Calculated properties

| compound | space group | case | method | vacuum work function [eV] | experiment |
|---|---|---|---|---|---|
| tetragonal Ru2YGe2 | I4/mmm, No. 139 | (001) facet | r²SCAN+rVV10 | 2.69 | - |
| rhombohedral Bi2Pb5Tl2Te10 | R-3m, No. 166 | (0001) facet | DFT (r2SCAN) | 5.51 | - |
| Os | P63/mmc | (0001) surface | DFT (PBE) | 5.30 | work function 5.59 eV (single crystal, (0001) face) |
| Ag | Fm-3m | (331) surface | DFT (r2SCAN) | 4.14 | Ag (Fm-3m): work function 4.52 eV |
| trigonal Rh11Ce4Ba2 | P-3m1, No. 164 | (0001) facet | DFT (PBE) | 1.91 | - |
| NaCl-type protactinium nitride | - | (331) facet | DFT (PBE) | 2.96 | - |
| gamma-CuTi | P4/nmm, No. 129 | (102) facet | DFT (PBE) | 4.17 | - |
| tetragonal Ni2BaAs2 | - | (101) facet, no spin | DFT (r2SCAN) | 4.14 | - |
| ThGa | Cmcm | (010) surface | DFT (PBE) | 2.80 | - |
| tetragonal RhLaGe | P4/nmm, No. 129 | (001) facet | DFT (r2SCAN) | 2.22 | - |
| NiHg | Pm-3m | (110) surface, no spin | DFT (PBE) | 4.66 | - |
| tetragonal ZnMo4B4 | P-4m2, No. 115 | (001) facet | r²SCAN+rVV10 | 3.65 | - |
| orthorhombic palladium monogermanide | - | (111) facet | r²SCAN+rVV10 | 4.72 | - |
| epsilon-InAu3 | - | (001) facet, another cut | r²SCAN+rVV10 | 4.67 | - |
| hexagonal Be2Y | P6/mmm, No. 191 | (10-11) facet | DFT (r2SCAN) | 2.92 | - |
| orthorhombic IrOs | Pmma, No. 51 | (100) facet | DFT (r2SCAN) | 5.48 | - |
| tetragonal PtNiGe | P4/nmm, No. 129 | (112) facet, no spin | DFT (r2SCAN) | 4.78 | - |
| BaIrP | P4/nmm | (001) surface | DFT (r2SCAN) | 2.68 | - |
| tetragonal Pd2BaLi2 | I4/mmm, No. 139 | (110) facet | DFT (r2SCAN) | 2.66 | - |
| trigonal Lu5Li4Po6Te4 | P-3m1, No. 164 | (0001) facet | r²SCAN+rVV10 | 6.22 | - |
| α-tantalum hemicarbide | - | (01-12) facet | r²SCAN+rVV10 | 3.81 | - |
| orthorhombic Pd2BaSi | Pnma, No. 62 | (101) facet | DFT (r2SCAN) | 2.78 | - |
| tetragonal RuBaGe | P4/nmm, No. 129 | (001) facet | DFT (PBE) | 2.01 | - |
| tetragonal GaNiPt2 | P4/mmm, No. 123 | (111) facet, no spin | DFT (r2SCAN) | 4.97 | - |